Relaxed structures from a DFT study of these cases:
- H in place of one Si atom in the top plane of the Si-terminated MnP-type RhSi(011) surface; axes b < a < c, H sits at the side of the vacancy
- H in place of one Si atom 1.4 Å below the Si-terminated MnP-type RhSi(011) surface; axes b < a < c, H sits at the side of the vacancy
- H in place of one Si atom 2.6 Å below the Si-terminated MnP-type RhSi(011) surface; axes b < a < c
- H in place of one Si atom 4.2 Å below the Si-terminated MnP-type RhSi(011) surface; axes b < a < c, H sits at the side of the vacancy

They can include metastable forms, forms that only their symmetry keeps from distorting, and reference structures, such as a clean host or a free molecule. Many lattices were held, and may come from another functional. Learned potentials proposed many of the starting structures, and made any amorphous part.

A slab (1 H, 32 Rh and 31 Si atoms), relaxed in rev-vdW-DF2 with the first 20 atoms held:
64
Lattice="9.0261 0 0 -2.1576 8.7645 0 0 0 23.6" pbc="T T F"
Si 0.008 1.305 5.5
Si 6.682 4.062 5.5
Si 3.442 5.688 5.5
Si 1.09 8.444 5.5
Rh -0.078 3.615 6.226
Rh 4.418 3.594 6.226
Rh -1.174 7.976 6.226
Rh 3.356 7.998 6.226
Rh 2.271 1.739 6.491
Rh 6.801 1.761 6.491
Rh 1.209 6.143 6.491
Rh 5.705 6.121 6.491
Si 4.537 1.292 7.217
Si 2.185 4.05 7.217
Si -1.054 5.675 7.217
Si 5.619 8.432 7.217
Si 1.077 0.468 8.293
Si 7.751 3.225 8.293
Si 4.511 4.85 8.293
Si 2.159 7.607 8.293
Rh 5.501 2.734 9.048
Rh 1.017 2.769 9.059
Rh -0.089 7.111 9.064
Rh 4.454 7.153 9.056
Rh 3.344 0.873 9.274
Rh 7.897 0.925 9.278
Rh 2.306 5.307 9.279
Rh 6.786 5.259 9.291
Si 5.635 0.454 9.989
Si 3.265 3.181 9.991
Si 0.044 4.826 10.01
Si 6.701 7.58 10.006
Si -0.211 2.384 11.107
Si 5.581 4.028 11.094
Si 3.214 6.781 11.095
Si -0.023 8.396 11.105
Rh 2.064 1.947 11.822
Rh 6.539 1.925 11.812
Rh 0.949 6.299 11.832
Rh 5.484 6.347 11.819
Rh 4.396 0.065 11.992
Rh 8.937 0.108 12.031
Rh 7.836 4.438 12.029
Rh 3.346 4.493 11.983
Si 4.313 2.387 12.749
Si 1.105 3.969 12.809
Si -1.277 6.764 12.773
Si 4.5 8.409 12.793
Si 4.323 5.846 13.93
Si 0.918 1.513 14.028
Si 6.712 3.17 13.958
Si 1.19 7.545 13.956
Rh 3.226 1.067 14.44
Rh 7.643 0.979 14.55
Rh 2.05 5.347 14.466
Rh 6.67 5.506 14.529
Rh -0.132 3.529 14.738
Rh 4.455 3.585 14.729
Rh 3.402 7.937 14.842
Rh -1.078 7.971 14.776
H 2.751 3.993 15.317
Si -0.099 5.837 15.338
Si 5.673 7.494 15.329
Si 5.411 1.514 15.36

A slab (1 H, 32 Rh and 31 Si atoms), relaxed in rev-vdW-DF2 with the first 20 atoms held:
64
Lattice="9.0261 0 0 -2.1576 8.7645 0 0 0 23.6" pbc="T T F"
Si 0.008 1.305 5.5
Si 6.682 4.062 5.5
Si 3.442 5.688 5.5
Si 1.09 8.444 5.5
Rh -0.078 3.615 6.226
Rh 4.418 3.594 6.226
Rh -1.174 7.976 6.226
Rh 3.356 7.998 6.226
Rh 2.271 1.739 6.491
Rh 6.801 1.761 6.491
Rh 1.209 6.143 6.491
Rh 5.705 6.121 6.491
Si 4.537 1.292 7.217
Si 2.185 4.05 7.217
Si -1.054 5.675 7.217
Si 5.619 8.432 7.217
Si 1.077 0.468 8.293
Si 7.751 3.225 8.293
Si 4.511 4.85 8.293
Si 2.159 7.607 8.293
Rh -0.097 7.116 9.05
Rh 5.501 2.736 9.05
Rh 1.02 2.765 9.07
Rh 4.46 7.15 9.052
Rh 3.346 0.875 9.282
Rh 7.902 0.925 9.276
Rh 2.306 5.304 9.277
Rh 6.784 5.262 9.29
Si 5.646 0.451 9.97
Si 3.262 3.188 10.003
Si 0.039 4.826 10.003
Si 6.698 7.58 10.016
Si -0.201 2.383 11.118
Si 5.589 4.033 11.093
Si 3.23 6.775 11.092
Si -0.029 8.4 11.102
Rh 6.545 1.92 11.802
Rh 0.957 6.3 11.796
Rh 5.486 6.344 11.838
Rh 2.064 1.953 11.864
Rh 4.395 0.062 11.954
Rh 8.941 0.103 12.039
Rh 7.843 4.435 12.041
Rh 3.35 4.5 12.019
Si 4.327 2.372 12.722
Si 1.115 4.013 12.805
Si -1.257 6.759 12.773
Si 4.489 8.403 12.812
Si 6.714 3.154 13.939
Si 1.246 7.497 13.92
Si 4.331 5.82 13.965
Si 0.958 1.527 14.069
Rh 3.282 1.011 14.397
Rh 2.032 5.389 14.519
Rh 6.709 5.495 14.535
Rh 7.662 0.988 14.555
Rh 4.527 3.526 14.702
Rh -0.082 3.569 14.75
Rh -1.038 7.975 14.773
Rh 3.443 7.916 14.899
Si 5.725 7.497 15.311
Si 5.419 1.471 15.397
Si -0.092 5.873 15.407
H 1.133 2.944 15.619

A slab (1 H, 32 Rh and 31 Si atoms), relaxed in rev-vdW-DF2 with the first 20 atoms held:
64
Lattice="9.0261 0 0 -2.1576 8.7645 0 0 0 23.6" pbc="T T F"
Si 0.008 1.305 5.5
Si 6.682 4.062 5.5
Si 3.442 5.688 5.5
Si 1.09 8.444 5.5
Rh -0.078 3.615 6.226
Rh 4.418 3.594 6.226
Rh -1.174 7.976 6.226
Rh 3.356 7.998 6.226
Rh 2.271 1.739 6.491
Rh 6.801 1.761 6.491
Rh 1.209 6.143 6.491
Rh 5.705 6.121 6.491
Si 4.537 1.292 7.217
Si 2.185 4.05 7.217
Si -1.054 5.675 7.217
Si 5.619 8.432 7.217
Si 1.077 0.468 8.293
Si 7.751 3.225 8.293
Si 4.511 4.85 8.293
Si 2.159 7.607 8.293
Rh 4.46 7.153 9.042
Rh 5.501 2.737 9.057
Rh 1.014 2.774 9.055
Rh -0.096 7.12 9.063
Rh 3.351 0.871 9.271
Rh 7.901 0.931 9.27
Rh 2.307 5.307 9.269
Rh 6.783 5.26 9.283
Si 5.648 0.453 9.977
Si 3.253 3.177 10.011
Si 0.039 4.824 9.991
Si 6.693 7.575 10.003
Si -0.175 2.381 11.148
Si 5.589 4.027 11.097
Si 3.24 6.772 11.089
Si -0.019 8.425 11.125
Rh 6.568 1.924 11.822
Rh 2.11 1.976 11.829
Rh 0.962 6.302 11.778
Rh 5.5 6.334 11.827
Rh 4.404 0.066 11.967
Rh 8.94 0.113 11.965
Rh 3.364 4.495 12.009
Rh 7.842 4.461 12.028
Si 4.334 2.381 12.743
Si 1.083 3.991 12.746
Si -1.264 6.815 12.778
Si 4.525 8.395 12.765
Si 6.742 3.168 13.93
Si 1.217 7.488 13.889
Si 4.359 5.801 13.959
Rh 3.345 1.023 14.455
Rh 2.078 5.307 14.52
Rh 6.701 5.49 14.525
Rh 7.628 0.991 14.579
Rh -0.075 3.538 14.771
Rh 4.507 3.537 14.795
Rh 3.429 7.875 14.794
Rh -0.987 7.958 14.818
Si 2.156 2.918 14.954
H 0.011 1.816 15.241
Si -0.093 5.849 15.336
Si 5.728 7.502 15.288
Si 5.462 1.431 15.363

A slab (1 H, 32 Rh and 31 Si atoms), relaxed in rev-vdW-DF2 with the first 20 atoms held:
64
Lattice="9.0261 0 0 -2.1576 8.7645 0 0 0 23.6" pbc="T T F"
Si 0.008 1.305 5.5
Si 6.682 4.062 5.5
Si 3.442 5.688 5.5
Si 1.09 8.444 5.5
Rh -0.078 3.615 6.226
Rh 4.418 3.594 6.226
Rh -1.174 7.976 6.226
Rh 3.356 7.998 6.226
Rh 2.271 1.739 6.491
Rh 6.801 1.761 6.491
Rh 1.209 6.143 6.491
Rh 5.705 6.121 6.491
Si 4.537 1.292 7.217
Si 2.185 4.05 7.217
Si -1.054 5.675 7.217
Si 5.619 8.432 7.217
Si 1.077 0.468 8.293
Si 7.751 3.225 8.293
Si 4.511 4.85 8.293
Si 2.159 7.607 8.293
Rh 4.457 7.154 9.044
Rh 5.502 2.736 9.053
Rh 1.015 2.774 9.053
Rh -0.095 7.123 9.064
Rh 3.347 0.876 9.259
Rh 7.898 0.929 9.271
Rh 2.309 5.309 9.268
Rh 6.783 5.261 9.29
Si 5.634 0.449 9.989
Si 3.256 3.179 10.003
Si 0.043 4.83 9.982
Si 6.691 7.578 10.008
Si -0.185 2.377 11.137
Si 5.588 4.028 11.095
Si 3.24 6.78 11.093
Si -0.014 8.428 11.127
Rh 6.564 1.917 11.802
Rh 2.106 1.985 11.811
Rh 0.959 6.307 11.78
Rh 5.495 6.341 11.836
Rh 4.406 0.066 12.007
Rh 8.951 0.107 11.974
Rh 3.374 4.496 12.002
Rh 7.835 4.462 12.008
Si 1.107 4.01 12.711
Si 4.321 2.363 12.751
Si -1.264 6.813 12.805
Si 4.532 8.401 12.797
Si 6.732 3.148 13.909
Si 1.25 7.453 13.889
Si 4.375 5.795 13.971
Rh 3.291 0.975 14.531
Rh 7.654 0.979 14.547
Rh 2.103 5.296 14.524
Rh 6.7 5.464 14.515
Rh -0.066 3.524 14.656
Rh 4.485 3.52 14.772
Rh 3.446 7.859 14.835
Rh -0.933 7.851 14.947
Si 2.134 2.913 14.985
Si 5.47 1.424 15.312
Si -0.082 5.739 15.349
Si 5.758 7.494 15.287
H 1.965 0.558 15.618

A slab (1 H, 32 Rh and 31 Si atoms), relaxed in rev-vdW-DF2 with the first 20 atoms held:
64
Lattice="9.0261 0 0 -2.1576 8.7645 0 0 0 23.6" pbc="T T F"
Si 0.008 1.305 5.5
Si 6.682 4.062 5.5
Si 3.442 5.688 5.5
Si 1.09 8.444 5.5
Rh -0.078 3.615 6.226
Rh 4.418 3.594 6.226
Rh -1.174 7.976 6.226
Rh 3.356 7.998 6.226
Rh 2.271 1.739 6.491
Rh 6.801 1.761 6.491
Rh 1.209 6.143 6.491
Rh 5.705 6.121 6.491
Si 4.537 1.292 7.217
Si 2.185 4.05 7.217
Si -1.054 5.675 7.217
Si 5.619 8.432 7.217
Si 1.077 0.468 8.293
Si 7.751 3.225 8.293
Si 4.511 4.85 8.293
Si 2.159 7.607 8.293
Rh -0.1 7.118 9.046
Rh 4.462 7.165 9.022
Rh 5.489 2.731 9.089
Rh 1.032 2.763 9.074
Rh 3.344 0.875 9.282
Rh 7.894 0.938 9.269
Rh 2.306 5.312 9.254
Rh 6.771 5.251 9.257
Si 5.649 0.462 9.983
Si 3.273 3.177 10.043
Si 0.037 4.816 9.958
Si 6.712 7.582 9.984
Si -0.207 2.355 11.123
Si 3.21 6.796 11.055
Si 0.007 8.433 11.105
Si 5.519 3.976 11.202
Rh 0.911 6.309 11.738
Rh 5.51 6.344 11.727
Rh 2.044 1.98 11.82
Rh 6.563 1.932 11.857
Rh 3.273 4.601 11.938
Rh 4.479 0.02 11.976
Rh 8.962 0.073 12.048
Rh 7.839 4.429 11.962
Si 1.076 4.007 12.832
Si -1.267 6.708 12.792
Si 4.57 8.363 12.79
H 3.898 1.836 12.921
Si 7.147 3 13.947
Rh 4.732 3.276 13.876
Si 4.534 5.701 13.869
Si 1.318 7.327 13.901
Si 1.045 1.276 13.977
Rh 3.377 0.899 14.371
Rh 2.313 5.177 14.611
Rh 6.839 5.282 14.584
Rh 7.865 0.797 14.694
Rh 3.543 7.767 14.8
Rh -0.921 7.761 14.856
Si 5.591 1.373 15.025
Rh 0.227 3.378 14.975
Si 2.601 2.931 15.17
Si 0.081 5.694 15.358
Si 5.811 7.302 15.365

A slab (1 H, 32 Rh and 31 Si atoms), relaxed in rev-vdW-DF2 with the first 20 atoms held:
64
Lattice="9.0261 0 0 -2.1576 8.7645 0 0 0 23.6" pbc="T T F"
Si 0.008 1.305 5.5
Si 6.682 4.062 5.5
Si 3.442 5.688 5.5
Si 1.09 8.444 5.5
Rh -0.078 3.615 6.226
Rh 4.418 3.594 6.226
Rh -1.174 7.976 6.226
Rh 3.356 7.998 6.226
Rh 2.271 1.739 6.491
Rh 6.801 1.761 6.491
Rh 1.209 6.143 6.491
Rh 5.705 6.121 6.491
Si 4.537 1.292 7.217
Si 2.185 4.05 7.217
Si -1.054 5.675 7.217
Si 5.619 8.432 7.217
Si 1.077 0.468 8.293
Si 7.751 3.225 8.293
Si 4.511 4.85 8.293
Si 2.159 7.607 8.293
Rh 1.026 2.775 9.047
Rh -0.089 7.113 9.049
Rh 5.499 2.734 9.076
Rh 4.451 7.153 9.054
Rh 3.338 0.889 9.278
Rh 7.898 0.927 9.255
Rh 2.311 5.301 9.289
Rh 6.773 5.252 9.277
Si 5.629 0.444 9.973
Si 0.039 4.833 9.969
Si 6.7 7.568 9.975
Si 3.286 3.192 10.066
Si -0.206 2.39 11.078
Si 3.193 6.755 11.094
Si -0.02 8.448 11.077
Si 5.534 4.001 11.165
Rh 6.571 1.919 11.753
Rh 2.012 2.004 11.78
Rh 0.911 6.336 11.783
Rh 5.479 6.352 11.781
Rh 4.39 0.074 11.997
Rh 8.94 0.092 11.985
Rh 7.83 4.463 11.987
Rh 3.349 4.531 12.059
H 4.856 1.713 12.284
Si 4.517 8.397 12.713
Si 1.076 4.033 12.759
Si -1.303 6.772 12.76
Si 0.874 1.484 13.894
Si 6.708 3.216 13.87
Si 4.313 5.875 13.927
Si 1.116 7.566 13.921
Rh 7.634 1.003 14.447
Rh 3.177 1.104 14.428
Rh 2.034 5.399 14.515
Rh 6.649 5.514 14.518
Rh 4.429 3.63 14.613
Rh 3.353 7.966 14.717
Rh -0.091 3.582 14.76
Rh -1.137 7.996 14.774
Si 5.382 1.535 15.039
Si 2.224 3.118 15.205
Si -0.16 5.891 15.317
Si 5.621 7.539 15.309

A slab (1 H, 32 Rh and 31 Si atoms), relaxed in rev-vdW-DF2 with the first 20 atoms held:
64
Lattice="9.0261 0 0 -2.1576 8.7645 0 0 0 23.6" pbc="T T F"
Si 0.008 1.305 5.5
Si 6.682 4.062 5.5
Si 3.442 5.688 5.5
Si 1.09 8.444 5.5
Rh -0.078 3.615 6.226
Rh 4.418 3.594 6.226
Rh -1.174 7.976 6.226
Rh 3.356 7.998 6.226
Rh 2.271 1.739 6.491
Rh 6.801 1.761 6.491
Rh 1.209 6.143 6.491
Rh 5.705 6.121 6.491
Si 4.537 1.292 7.217
Si 2.185 4.05 7.217
Si -1.054 5.675 7.217
Si 5.619 8.432 7.217
Si 1.077 0.468 8.293
Si 7.751 3.225 8.293
Si 4.511 4.85 8.293
Si 2.159 7.607 8.293
Rh 5.474 2.702 9.014
Rh -0.098 7.114 9.044
Rh 4.447 7.154 9.038
Rh 1.042 2.775 9.059
Rh 7.885 0.941 9.249
Rh 6.759 5.242 9.232
Rh 3.319 0.878 9.256
Rh 2.315 5.306 9.294
Si 5.616 0.458 9.947
Si 3.347 3.204 10.017
Si 0.025 4.834 9.957
Si 6.678 7.565 9.962
Si -0.281 2.429 11.052
H 6.119 4.844 11.055
Si 3.179 6.791 11.076
Si -0.065 8.459 11.061
Rh 6.484 1.92 11.698
Rh 0.876 6.36 11.746
Rh 1.995 2.007 11.773
Rh 5.445 6.388 11.765
Rh 4.346 0.086 11.949
Rh 8.913 0.141 11.97
Rh 3.235 4.534 12.002
Rh 7.778 4.464 11.95
Si 4.319 2.447 12.574
Si 1.008 4.076 12.733
Si -1.338 6.782 12.721
Si 4.478 8.462 12.699
Si 6.707 3.204 13.796
Si 0.842 1.489 13.899
Si 4.26 5.902 13.858
Si 1.1 7.576 13.888
Rh 3.195 1.149 14.4
Rh 7.609 1.015 14.491
Rh 2.001 5.401 14.535
Rh 6.611 5.514 14.463
Rh 4.425 3.646 14.593
Rh -0.11 3.582 14.745
Rh -1.159 8 14.736
Rh 3.322 7.984 14.717
Si 5.406 1.552 15.192
Si 2.182 3.129 15.247
Si -0.195 5.898 15.276
Si 5.592 7.524 15.268

A slab (1 H, 32 Rh and 31 Si atoms), relaxed in rev-vdW-DF2 with the first 20 atoms held:
64
Lattice="9.0261 0 0 -2.1576 8.7645 0 0 0 23.6" pbc="T T F"
Si 0.008 1.305 5.5
Si 6.682 4.062 5.5
Si 3.442 5.688 5.5
Si 1.09 8.444 5.5
Rh -0.078 3.615 6.226
Rh 4.418 3.594 6.226
Rh -1.174 7.976 6.226
Rh 3.356 7.998 6.226
Rh 2.271 1.739 6.491
Rh 6.801 1.761 6.491
Rh 1.209 6.143 6.491
Rh 5.705 6.121 6.491
Si 4.537 1.292 7.217
Si 2.185 4.05 7.217
Si -1.054 5.675 7.217
Si 5.619 8.432 7.217
Si 1.077 0.468 8.293
Si 7.751 3.225 8.293
Si 4.511 4.85 8.293
Si 2.159 7.607 8.293
Rh 5.479 2.701 9.012
Rh -0.096 7.119 9.046
Rh 1.036 2.774 9.051
Rh 4.449 7.149 9.05
Rh 6.768 5.248 9.199
Rh 3.322 0.882 9.258
Rh 7.885 0.934 9.252
Rh 2.293 5.313 9.275
Si 5.617 0.464 9.947
Si 3.342 3.211 9.995
Si -0.002 4.834 9.971
Si 6.682 7.551 9.961
Si -0.287 2.429 11.044
Si 3.161 6.808 11.064
Si -0.058 8.461 11.061
H 5.016 4.749 11.455
Rh 6.481 1.932 11.696
Rh 1.994 2.011 11.77
Rh 0.888 6.361 11.755
Rh 5.435 6.387 11.777
Rh 4.351 0.095 11.956
Rh 8.911 0.128 11.97
Rh 3.277 4.533 11.982
Rh 7.814 4.452 12
Si 4.322 2.453 12.613
Si 1.024 4.075 12.724
Si -1.33 6.776 12.718
Si 4.478 8.486 12.712
Si 6.693 3.199 13.799
Si 0.849 1.487 13.898
Si 4.271 5.896 13.909
Si 1.11 7.585 13.892
Rh 3.199 1.15 14.417
Rh 7.615 1.02 14.505
Rh 2.01 5.402 14.516
Rh 6.616 5.511 14.464
Rh -0.111 3.585 14.731
Rh 4.432 3.635 14.658
Rh -1.154 8 14.733
Rh 3.331 7.992 14.724
Si 5.415 1.554 15.229
Si 2.177 3.135 15.247
Si -0.187 5.9 15.268
Si 5.604 7.529 15.273
